First-principles data

Q: What does r2SCAN+rVV10 give for the reaction O-SiMe3* + HfCl4 → O-HfCl3* + SiMe3Cl (inhibitor's displacement; following O-H* + SiMe3(NMe2) → O-SiMe3* + HNMe2; the grafted Si is bonded to one O of the surface) on α-cristobalite SiO$_{2}$(101) with single silanols (one OH per surface Si) at 4.9 per nm² (periodic surface cell, 1.63 nm²) (remark: not checked against measurements)?
A: The transition-state energy relative to the adsorbed state is 1.96 eV, the ΔE‡ measured from the infinitely separated reactants is 0.86 eV, the ΔE‡_rev (adsorbed products) is 1.54 eV and the ΔE‡_overall, largest rise from any state to a subsequent one, desorption step included is 1.96 eV.

Task: estimate the r2SCAN+rVV10 result for the reaction H(g) + Cl* → HCl(g) (abstraction by a radical) at a surface Si atom that is rebonded to a step on Cl-terminated Si(001)-(2×1) with rebonded SB steps (periodic surface cell, 4.73 nm²) (remark: this method missed its lab check on barriers).
Answer: transition-state energy relative to the adsorbed state 0.24 eV, ΔE‡ measured from the infinitely separated reactants 0.18 eV, ΔE‡_rev (adsorbed products) 0.69 eV and ΔE‡_overall, largest rise from any state to a subsequent one, desorption step included 0.24 eV

Task: estimate the HSE06-D3(BJ)//r2SCAN+rVV10 result for the reaction C2H4(g) → C2H4* (addition to dangling bonds; one C atom bonds to each site) at the two atoms of one dimer (bare Ge and bare Ge) on otherwise H-covered Si(001)-2×1 (2.36 nm² cell) (remark: r2SCAN+rVV10 missed its lab check on barriers).
Answer: transition-state energy relative to the adsorbed state 0.34 eV, ΔE‡ measured from the infinitely separated reactants -0.39 eV and energy barrier of the reverse step 1.26 eV

Q: What does ωB97M-V//r2SCAN+rVV10 give for the reaction C3H9Si* + H2O → C3H10OSi + H* at a full inhibitor layer of methoxytrimethylsilane (bound by SiMe3(OMe) + H* → SiC3H9* + CH4O; 2.5 per nm²) on non-crystalline HfO$_{2}$ with 6.7 surface OH groups per square nanometer (simulation cell cross-section 1.19 nm²) (remark: r2SCAN+rVV10 missed its lab check on layers' densities and losses; one patch of a glass that a learned potential made)?
A: The ΔE‡ (from the adsorbed state) is 2.18 eV, the transition-state level, with the zero of energy at the separated reactants is 1.16 eV, the reaction energy with the products still adsorbed, referenced to the separated reactants is -0.22 eV, the reaction energy between isolated reactants and isolated products is 0.51 eV and the energy required to desorb the gaseous product is 0.73 eV.

Task: estimate the rev-vdW-DF2//r2SCAN+rVV10 result for the reaction MoO2Cl2 → MoO2Cl* + Cl* on hydroxylated m-ZrO$_{2}$($\bar{1}$11) with 4.5 × 10¹⁴ bridging OH/cm² (simulation cell cross-section 1.33 nm²) (remark: r2SCAN+rVV10 missed its lab check on barriers; includes a rearrangement of the surface; other bonds change too).
Answer: ΔE‡ (from the adsorbed state) 0.52 eV

Task: estimate the rev-vdW-DF2//r2SCAN+rVV10 result for the reaction N-H* + HfCl4 → N-HfCl3* + HCl (first ligand exchange) on GaN(10-10), with one NH2 on each top Ga and one H on each top N (0.99 nm² cell) (remark: r2SCAN+rVV10 missed its lab check on barriers; a higher saddle may lie on the way).
Answer: transition-state energy relative to the adsorbed state 0.86 eV, ΔE‡ measured from the infinitely separated reactants -1.20 eV, ΔE‡_rev (adsorbed products) 0.44 eV and ΔE‡_overall, largest rise from any state to a subsequent one, desorption step included 2.01 eV

Q: What does r2SCAN+rVV10 give for the reaction N-Si(SiCl3)Cl2* + NH3 → N-Si(SiCl3)Cl(NH2)* + HCl (co-reactant's ligand exchange; following N-H* + Si2Cl6 → N-Si(SiCl3)Cl2* + HCl; the grafted Si is bonded to one NH of the surface; SiCl3 = trichlorosilyl) on β-Si$_{3}$N$_{4}$(0001) substrate with reactive-site densities of 6.0 NH$_{2}$/nm² and 6.0 NH/nm² (periodic surface cell, 1.50 nm²) (remark: this method missed its lab check on barriers; the saddle may be that of another motion)?
A: The transition-state energy relative to the adsorbed state is 0.68 eV, the ΔE‡ measured from the infinitely separated reactants is 0.09 eV, the barrier for the back reaction out of an intermediate is 0.41 eV and the ΔE‡_overall, largest rise from any state to a subsequent one, desorption step included is 0.99 eV.

Task: estimate the HSE06-D3(BJ)//r2SCAN+rVV10 result for the reaction AsH3(g) → AsH2* + H* (dissociative adsorption) at the two atoms of one dimer (bare Si and bare Si) on clean Si(001)-(2×1) with one As substituted at the closest like top-layer site that is not bonded to the reaction site (periodic surface cell, 2.36 nm²) (remark: r2SCAN+rVV10 missed its lab check on barriers; a lower path may exist; the adsorbed state is at another site).
Answer: transition-state energy relative to the adsorbed state 0.70 eV

Task: estimate the r2SCAN+rVV10 result for the reaction [C5H7O2]* + TiCl4 → Cl* + [C5H7O2]TiCl3* at a full inhibitor layer of acetylacetone (enol) (bound by Hacac → C5H7O2* + ½ H2; 3.4 per nm²), less one molecule per cell, on clean (100) surface of TiN (simulation cell cross-section 1.78 nm²) (remark: not checked against measurements; from a constrained structure, not a true saddle; the adsorbed precursor is ionized, so this holds only at about one per cell).
Answer: ΔE‡ (from the adsorbed state) 0.15 eV

Task: estimate the RPBE//r2SCAN+rVV10 result for the reaction SiH3(NiPr2) → SiH3* + NiPr2* (dissociative adsorption) on Mo(110) clean surface (periodic surface cell, 1.12 nm²) (remark: r2SCAN+rVV10 missed its lab check on barriers; a lower path may exist).
Answer: transition-state energy relative to the adsorbed state 0.43 eV, ΔE‡ measured from the infinitely separated reactants -0.46 eV and energy barrier of the reverse step 0.44 eV

Q: What does ωB97M-V//r2SCAN+rVV10 give for the reaction BuPO3H2 → O2P(OH)Bu* + H* (by O-H scission; BuPO3H2 = butylphosphonic acid) on non-crystalline Al$_{2}$O$_{3}$ with 7.2 surface OH groups per square nanometer (simulation cell cross-section 1.11 nm²) (remark: r2SCAN+rVV10 missed its lab check on barriers; one patch of a glass that a learned potential made; other bonds change too; the slab has a lower form)?
A: The ΔE‡ (from the adsorbed state) is 0.78 eV and the transition-state level, with the zero of energy at the separated reactants is -1.76 eV.

Task: estimate the ωB97M-V//r2SCAN+rVV10 result for the reaction O-Si(SiCl3)Cl2* + H2O → O-Si(SiCl3)Cl(OH)* + HCl (co-reactant's ligand exchange; following O-H* + Si2Cl6 → O-Si(SiCl3)Cl2* + HCl; the grafted Si is bonded to one O of the surface; SiCl3 = trichlorosilyl) on non-crystalline InGaZnO$_{4}$ with 6.9 surface OH per nm² (periodic surface cell, 1.16 nm²) (remark: r2SCAN+rVV10 missed its lab check on barriers; one patch of a glass that a learned potential made).
Answer: activation energy from an intermediate 0.84 eV, ΔE‡ measured from the infinitely separated reactants -0.02 eV, barrier for the back reaction out of an intermediate 0.62 eV and ΔE‡_overall, largest rise from any state to a subsequent one, desorption step included 0.88 eV

Q: What does rev-vdW-DF2//r2SCAN+rVV10 give for the reaction EtI → C2H4* + I* + H* (in which further bonds part too; EtI = iodoethane) on clean W(110) surface (simulation cell cross-section 1.13 nm²) (remark: r2SCAN+rVV10 missed its lab check on barriers; a structure isn't fully relaxed)?
A: The ΔE‡ (from the adsorbed state) is 0.19 eV and the transition-state level, with the zero of energy at the separated reactants is -1.14 eV.

Task: estimate the RPBE//r2SCAN+rVV10 result for the etch step (*Ge)2(*GeH)GeH + HF(g) + HF(g) → (*Ge)2(*GeH)GeF + HF(g) + H2(g) (HF replacing H, with a second HF as the proton's relay) on Ge(100)-(2×1):H with one H per dimer atom (supercell cross-section 1.28 nm²) (remark: r2SCAN+rVV10 missed its lab check on barriers).
Answer: intrinsic activation barrier (referenced to the adsorbed reactants) 1.26 eV, transition-state energy minus the sum of the isolated reactant energies 1.19 eV and ΔE‡_rev (adsorbed products → TS) 1.69 eV

Task: estimate the HSE06-D3(BJ)//r2SCAN+rVV10 result for the ligand transfer F* + Si(CH3)4 → CH3* + SiF(CH3)3, which hands CH3 to a top Sc atom (originally bonded to 5 F) on 5-coordinated surface site of ScF$_{3}$ (100) (1.62 nm^2 surface supercell) (remark: r2SCAN+rVV10 missed its lab check on barriers).
Answer: ΔE‡ relative to the adsorbed state 1.97 eV, relative energy of the transition state, with the separated reactants as zero 1.09 eV and barrier for the reverse step, starting from the adsorbed products 0.98 eV